Simulation summary

* gaseous BCl3(PMe3), name: trichloro(trimethylphosphine)boron: ωB97M-V//ωB97X-D3(BJ) (remark: not checked against measurements; the ion is at best metastable) VDE (fragmented anion, loosely held together) 1.81 eV
* hcp titanium, substitutional Pd: DFT (PBEsol) (remark: this method missed its lab check) lowest eigenvalue of the elastic dipole tensor (positive for lattice expansion) -2.9 eV, middle principal value of the elastic dipole tensor Pij (positive = expands the crystal) -2.9 eV, highest principal component of the elastic dipole tensor, P_max (positive for expansion of the host) -2.6 eV
* heavily hafnium-doped ZnO (P63mc, 2.78% of the zinc replaced, 1.2×10²¹ dopant atoms/cm³), periodically doped with neutral impurities, r2SCAN cell parameters from before doping, excluding SOC: TASK on r2SCAN geometries (remark: the same calculation in HSE06 missed its lab check) cc component of the optical mass tensor for undoped host bands rigidly filled to the same electron density 0.528 m₀, optical mass tensor component normal to c for undoped host bands rigidly filled to the same electron density 0.550 m₀
* the aqueous equilibrium [Ag(CN)(H2O)] + CN⁻ ⇌ [Ag(CN)2]⁻ + H2O, ligand, in any protonation state: cyanide: PBE0-D3(BJ)/SMD//B3LYP-D4 with 12 explicit outer waters (remark: the same calculation in ωB97M-V/SMD missed its lab check; the method's mean absolute error on like measurements is 2.2 log units) log10 of the stability constant at 25 °C 11.1
* Mo at the coincidence interface of Rh(111) with Ti-terminated TiN(111), one solute atom per 1.00 nm², matched at 16:13 surface cells, rotated by 13.9°, TiN strained by -0.4% and -0.4%: DFT (PBEsol) (remark: the same calculation in r2SCAN missed its lab check; an idealized interface, with no sites tried inside the TiN; the conductor would break within itself first) Rice-Wang embrittlement energy per solute atom, signed negative for embrittlers and positive for cohesion enhancers, solute ending up on the TiN fracture surface 3.05 eV
* delafossite palladium cobaltate, r2SCAN-relaxed structure: DFT (PBEsol) G/A (ballistic) across (0001) 0.0373 ×10¹⁵ S/m², G/A (ballistic) across (10-10) 0.401 ×10¹⁵ S/m², G/A (ballistic) across (11-20) 0.434 ×10¹⁵ S/m², G/A (ballistic) across (10-11) 0.397 ×10¹⁵ S/m²
* pair of neutral Mn and Tc atoms in vacuum, best candidate found for the electronic ground state: scalar-relativistic r2SCAN highest occupied one-electron energy level at an internuclear separation of 1.2 Å -3.08 eV, highest occupied one-electron energy level at an internuclear separation of 1.3 Å -2.90 eV, highest occupied one-electron energy level at an internuclear separation of 1.4 Å -3.01 eV, highest occupied one-electron energy level at an internuclear separation of 1.5 Å -3.27 eV, highest occupied one-electron energy level at an internuclear separation of 1.6 Å -3.45 eV, highest occupied one-electron energy level at an internuclear separation of 1.8 Å -3.36 eV
* AlSb [F-43m], antiphase boundary on (110), after sliding sideways from the ideal structure, under 3% tensile strain along the plane's normal, counting the work against that constant stress: r2SCAN meta-GGA expansion normal to the fault plane 0.075 Å
* clean NiSi(010) (Pnma setting, b the shortest axis), surface Si atom (bonded to 4 Ni and Si, and to Cl of the adsorbate; level with the adsorbate-free surface's top heavy atom) beside intact adsorbed AlCl3, areal coverage of 0.89 per square nanometer: r2SCAN on r2SCAN+rVV10 geometries (remark: the thin slab distorts; the surface is metastable, as it has a lower form) net Bader charge of the silicon atom in the ground state 0.63 e, Q_Bader of Si (final state, incl. core-hole charge) -0.12 e
* molecular H2 trapped interstitially in an amorphous In/Ga/Zn oxide, In:Ga:Zn = 3:2:1, averaged over sites bordering voids: HSE06 hybrid DFT (remark: a learned potential made the glass; not checked against measurements) lowest elementary-step barrier from H2 to a metal-bound hydrogen atom and a hydroxyl group in the 0 charge state 0.55 eV, E_mig of the lowest-barrier single jump of H2 at q = 0 1.06 eV
* the gas-phase reaction MnCp(CO)2(thf) → MnCp(CO)(thf) + CO, thf: tetrahydrofuran: r2SCAN-D4//PBE0-D3(BJ) (remark: this method missed its lab check; a ground state's spin is unsure) reaction enthalpy for bond cleavage at 298 K 224.8 kJ/mol
* gold cluster containing 5 atoms, supported on silver(111), without surface reaction: RPBE (remark: the same calculation in r2SCAN+rVV10 missed its lab check; a larger cell may hold a lower, longer shape) energy of the heaped or upright form less the flat-lying form 0.16 eV
* amorphous indium gallium oxide with an atomic In:Ga ratio of 2:1, O atom (bonded to 1 In and 3 Ga; 3.96 Å from the defect) at interstitial H (charge -1; as H on metal; nearest metals In at 1.9 Å, In at 1.9 Å, Ga at 2.5 Å, Ga at 2.6 Å and In at 3.2 Å): HSE06 on r2SCAN geometries (remark: such values missed their lab check; a learned potential made the glass; usually not the lowest form at this charge; includes a lasting rearrangement of the glass) C_Q(¹⁷O) 1.49 MHz
* amorphous gallium zinc oxide with an atomic Ga:Zn ratio of 1:1, Zn atom (neighbours O at 1.88, 1.94, 1.99 and 2.17 Å; nearest metal Zn at 2.91 Å; 2.65 Å from the defect) at an O vacancy (charge +2; the missing O was bonded to 2 Ga and 1 Zn; nearest metals Zn at 2.7 Å, Ga at 2.7 Å, Ga at 3.1 Å, Zn at 3.7 Å and Ga at 3.8 Å): LAK ΔSCF on r2SCAN geometries (remark: not checked against measurements; a learned potential made the glass; without the cell's charged background, about 0.2 eV higher per unit of positive charge) ΔBE(Zn 2p) relative to the Zn mean in the defect-free film 0.21 eV
* surface reaction CCNC_ads → C2_ads + CN_ads at the Al/Co-terminated (110) surface of CoAl: harmonic transition-state theory on r2SCAN+rVV10//rev-vdW-DF2 (remark: the same calculation in rev-vdW-DF2 missed its lab check on barriers; the slab's lower magnetic state isn't used) log10 of the rate constant of the forward reaction in s⁻¹ at 200 °C 3.8, log10 of the rate constant of the forward reaction in s⁻¹ at 300 °C 5.3, log10 of the rate constant of the forward reaction in s⁻¹ at 400 °C 6.4
* bare Mo(110) surface, reaction MoO2(acac)2 → C10H13MoO6* + H* (by C-H scission; MoO2(acac)2 = bis(acetylacetonato)dioxomolybdenum) at a full inhibitor layer of acetylacetone (enol) (bound by Hacac → C5H7O2* + ½ H2; 3.3 per nm²), simulation cell cross-section 1.54 nm²: r2SCAN+rVV10 (remark: an unconfirmed saddle) q_Bader of the reacting Mo atom at the transition state 0.23 e, q_Bader of the reacting C atom at the transition state -0.12 e, q_Bader of the reacting H atom at the transition state -0.23 e
* gas-phase reaction MoCl4(OH) → MoCl3(OH) + Cl: CCSD(T)//PBE0-D3(BJ) reaction enthalpy for bond cleavage at 298 K 210.7 kJ/mol
* corundum (aluminium oxide), vanadium substituting for Al, defect density 1e20 cm-3, -1 charge state, 3 unpaired spins, electron-phonon scattering not included: HSE06 (partly with r2SCAN force constants) + T-matrix and Boltzmann transport (remark: the same calculation in r2SCAN missed its lab check on dopants that give free carriers; the defect's scattering is probably a little low; leaves out scattering by the defect's spin or reorientation) average rate of phonon scattering by defects at 2 THz from bond-stiffness changes alone 0.17 ns⁻¹, average rate of phonon scattering by defects at 3 THz from bond-stiffness changes alone 0.89 ns⁻¹, average rate of phonon scattering by defects at 4 THz from bond-stiffness changes alone 3.0 ns⁻¹, average rate of phonon scattering by defects at 6 THz from bond-stiffness changes alone 19 ns⁻¹, average rate of phonon scattering by defects at 8 THz from bond-stiffness changes alone 43 ns⁻¹, average rate of phonon scattering by defects at 12 THz from bond-stiffness changes alone 93 ns⁻¹
* H2O2 on CH3C-precovered Rh(111) (6.0 CH3C/nm²), cell cross-section 1.01 nm^2: rev-vdW-DF2 (remark: this method missed its lab check on clean surfaces) adsorbate binding energy (negative = attractive) -0.69 eV
* rutile TiO2 supercell (8 formula units) containing 1 oxygen vacancy and 2 Sc substituting for Ti, lowest arrangement found, (110) film clamped to the lattice of IrO2, space group Imm2: r2SCAN+rVV10 (remark: not checked against measurements; for one orientation of the dopants) oxygen character of the valence-band-edge states 0.98, fraction of Ti character at the bottom of the conduction band 0.88, fraction of O character at the bottom of the conduction band 0.08
* pair of neutral Ti and Hg atoms in vacuum, lowest-energy spin-unrestricted solution found: scalar-relativistic r2SCAN net number of unpaired electrons at 1.3 Å 4, net number of unpaired electrons at 1.4 Å 4, net number of unpaired electrons at 1.5 Å 4, net number of unpaired electrons at 1.6 Å 4, net number of unpaired electrons at 1.8 Å 4, net number of unpaired electrons at 2 Å 4
* gas-phase dissociation BCl2(SMe)⁻ → BCl2 + SMe⁻: ωB97M-V//ωB97X-D3(BJ) (remark: not checked against measurements) D(0 K) 2.77 eV
* amorphous In-Sn-Zn oxide (In:Sn:Zn = 3:1:2): r2SCAN meta-GGA (remark: a learned potential made the glass; not checked against measurements) O coordination number (average) 3.69
* non-crystalline HfO2 with 6.7 surface OH groups per square nanometer, reaction O-H* + Hf(MeCp)2Me2 → O-Hf(MeCp)2Me* + CH4 (Hf(MeCp)2Me2 = dimethylbis(methylcyclopentadienyl)hafnium), simulation cell cross-section 1.19 nm²: optB88-vdW//r2SCAN+rVV10 (remark: not checked against measurements; one patch of a glass that a learned potential made) ΔEr for forming the adsorbed products from the non-interacting reactants -2.84 eV, ΔE, separated reactants → separated products -2.51 eV, ΔE_rxn (separated reactants → separated products, surface annealed) -2.68 eV, byproduct desorption energy, E_des 0.33 eV
* CHCCH adsorbed on the nitrogen-terminated (10-11) face of epsilon-phase TaN: rev-vdW-DF2 (remark: this method missed its lab check) formation energy (reference species: CH4(g), H2(g)) 2.60 eV
* pair of neutral Se and Pt atoms in vacuum, collision: head-on, energy: CM frame, electronic state: lowest found: scalar-relativistic r2SCAN (remark: not checked against measurements; lacks spin-orbit coupling, which matters here) minimum interatomic separation R_min in a collision at 1 eV 1.723 Å, minimum interatomic separation R_min in a collision at 3 eV 1.674 Å, minimum interatomic separation R_min in a collision at 10 eV 1.557 Å, minimum interatomic separation R_min in a collision at 30 eV 1.386 Å, minimum interatomic separation R_min in a collision at 100 eV 1.153 Å
* gaseous CH2NH2, name: aminomethyl radical: ωB97M-V//ωB97X-D3(BJ) contribution of carbon 2p atomic orbitals to the molecular orbital that loses an electron on vertical ionization 67 %, contribution of nitrogen 2p atomic orbitals to the molecular orbital that loses an electron on vertical ionization 27 %, RMS radius of the orbital vacated by vertical ionization 1.4 Å
* non-crystalline InGaZnO4 carrying 6.9 OH per nm² of surface, Si atom (in C6H18N3Si; bonded to 3 N, and to O of the surface) of reacted SiH(NMe2)3 (split into C6H18N3Si (on O) and H (on Ga)), areal coverage of 0.86 per square nanometer: r2SCAN ΔSCF on r2SCAN+rVV10 geometries (remark: its lab check passed, but had no case like this; one small patch, and a learned potential made the glass; the surface is metastable, as it has a lower form; other products may be lower) silicon 2p3/2 ionisation energy referred to the adsorbate-free surface's vacuum level after calibration against a single measured line 106.41 eV
* monolayer MoS2 on a polar monolayer of CuInP2Se6, 2×2 on 1×1 cells, the polar layer strained to fit, the polar layer's dipole away from MoS2, which lies on its side without the Cu: r2SCAN+rVV10 (remark: not checked against measurements) interlayer adhesion energy 16.43 meV/Å², vertical distance between the nearest atomic planes of adjacent layers 3.400 Å, ΔV (vacuum above minus vacuum below) -0.454 V, net electron transfer from the polar layer into MoS2 2.69 ×10¹² cm⁻²
* wurtzite ZnO [P63mc], interstitial N, charge +1, spin 1, about Cs symmetry, nucleus: Zn with 4 O at 1.91 to 2.11 Å, 2.81 Å from the atom with the most spin: DD-PBE0 on HSE06 geometries zinc-67 nuclear quadrupole coupling constant (NQCC) 45.0 MHz, spin density integrated over the atom's Voronoi cell 0.012 electrons
* hydroxylated α-cristobalite SiO2(101) (single silanols, 4.9 OH/nm²), Hf atom (in C2H8HfInO3; bonded to 3 O, and to 2 O of the surface) of the adsorbed product of the step Hf-O-H* + InMe3 → Hf-O-InMe2* + CH4 (earlier: HfCl4 binds at O-H and loses Cl as HCl, then H2O replaces the grafted group's Cl with OH, releasing HCl (three times)), areal coverage of 0.61 per square nanometer: HSE06 ΔSCF on r2SCAN+rVV10 geometries (remark: not checked against measurements; the product may have lower forms; less sure for a transition metal in a compound) Hf 4f7/2 core-level shift with respect to Hf bound to 4 Cl atoms in gaseous HfCl4 -1.79 eV
* ZrO2 [Pca21], Cl on O's site, on the 4a site with 3 Zr + 1 O neighbours at a mean 2.23 Å: r2SCAN meta-GGA shortest Cl–Zr separation, defect charge 0 2.39 Å, Cl dopant offset from the lattice site at q = 0 0.26 Å, shortest Cl–Zr separation, defect charge -1 2.43 Å, Cl dopant offset from the lattice site at q = -1 0.27 Å